First-principles data

## amorphous InGaZnO4 (cooled at 270 K/ps), O atom (bonded to 2 In and 1 Ga at 1.80 to 2.14 Å), defect-free, quenched sample 4
r2SCAN results
remark: such values missed their lab check; a learned potential made the glass
C_Q (e²qQ/h) of ¹⁷O: 5.60 MHz
quadrupolar asymmetry: 0.13